Simulation summary

Formula; Symmetry; Case; Theory; Remark; Result
W₂CoPt; I4/mmm; neutral missing Co atom, periodic cell with 36 atoms; r2SCAN+rVV10; -; DOS within ~0.4 eV of E_F 0.636 states/eV per atom
CuZn₃Ga; Cmcm; (010) face, 11.5 Å thick layer; HSE06 hybrid DFT; doubtful; DOS within ~0.2 eV of E_F 0.266 states/eV per atom
Nb₅AsTe₂; Cm; two dopants in close proximity; vdW-DF; doubtful: it includes the strain energy of another functional's geometry; E(pair) − E(isolated defects) -0.618 eV
SbAlTe3; P21/m; -; HSE12s; doubtful: the gap is so narrow that the bands may be inverted; m_h* (harmonic average over directions) 0.558 m₀
Ta11W; Cmmm; -; HSE06 hybrid DFT; -; calculated band gap 0.00 eV
Pb3SnSe4; -; (110) film, about 12 Å thick ({100} on the underlying cubic axes), with Zn for the outermost Sn; DFT (PBEsol); -; electron affinity (EA) 3.74 eV
ZnIn2SnP4; I-42m; Cd substituting for In, 1 in 8; HSE06 hybrid DFT; -; "calculated largest E_g near the Fermi energy 1.382 eV; calculated energy of the lowest unoccupied state relative to the highest occupied state 0.000 eV"
MoMn₂Si; C2/m; -; HSE06 hybrid DFT; -; "elastic constant C33 541.9 GPa; elastic constant C44 167.8 GPa; Hill-averaged Poisson ratio 0.252; polycrystalline longitudinal sound velocity 7.847 km/s; transverse sound velocity v_t of the polycrystalline aggregate 4.521 km/s; Debye temperature derived from elastic moduli 658.2 K"
V₆Mo; R3̄; (112̄0) face, 16.7 Å thick layer; DFT (PBEsol); -; surface energy per unit area 3.14 J m⁻²
Cu4As; I4/m; (101) surface, 9.3 Å film; BEEF-vdW; doubtful: it includes the strain energy of another functional's geometry; surface energy per unit area 0.97 J m⁻²
TiCoSi; P6̄2m; -; optPBE-vdW; doubtful: the average over energy may be far from the value at the Fermi level itself, and can even change the other way; DOS within ~0.4 eV of E_F 0.721 states/eV per atom
Y₂MnPt₃Si₄; P4̄m2; Mo substitutional on Mn, site fraction 1/4; DFT (PBEsol); -; "DOS within ~0.4 eV of E_F 0.497 states/eV per atom; spin polarization near the Fermi level -14.21 %; net spin magnetization integrated over the cell 2.663 μ_B; maximum local spin moment 2.329 μ_B"
Hf₃ZnGa₃; C2/m; (001) face, 12.3 Å thick layer; WC; doubtful: it includes the strain energy of another functional's geometry; surface energy per unit area 2.16 J m⁻²
GaBNP; P3m1; (112̄0) face, 4.8 Å thick layer; HSE12s+SOC; -; calculated minimum direct energy gap 2.283 eV
Ba₂ScO₄; I4/mmm; (001) face, 6.6 Å thick layer; r2SCAN+rVV10; -; surface energy per unit area 0.68 J m⁻²
CoC₁₄N₂H₁₈O₅; Pm; Cl substitutional on O (site 1 of 5), site fraction 1/5; HSE06 hybrid DFT; -; "calculated energy of the lowest unoccupied state relative to the highest occupied state 1.343 eV; net spin magnetization integrated over the cell 2 μ_B; maximum local spin moment 2.641 μ_B"